| formula | symmetry | case | theory | remark | E(2+/+) - E_VBM [eV] | shift per unit pressure of the (+2/+1) defect level measured from the valence band edge, ET − EV [meV/GPa] | pressure coefficient of the (+2/+1) transition level relative to the conduction band, as depth below the CBM [meV/GPa] |
|---|---|---|---|---|---|---|---|
| 3C-SiC | F-43m | O on C's site, in its lowest form at each charge | r2SCAN | not checked against measurements | 1.53 | 3 | -5 |